Compound, Case, Method, Association energy (energy cost of separating the pair) for Fermi energy at mid-gap [eV], Association energy (energy cost of separating the pair) for Fermi energy at the conduction band edge [eV], Association energy (energy cost of separating the pair) for neutral pair from neutral constituents [eV]
m-hafnia, Ta(Hf)–La(Hf), DFT-HSE06, 0.34, -0.05, 4.16